Computed values

With r2SCAN+rVV10, we obtain for a P-for-O substitution (P<sub>O</sub>) (site 1 of 4) in Y<sub>2</sub>TaNbO<sub>8</sub> (space group C2, no. 5) (1 in 16) a net spin moment of the cell of 1 μB and a largest spin moment on one atom of 0.389 μB.